First-principles data

BaZrAl4Si3Ge (Pm) by PBE -> ΔH_mix relative to BaZrAl4Ge4 (P2/m) and BaZrAl4Si4 (P2/m) 2.838 meV per atom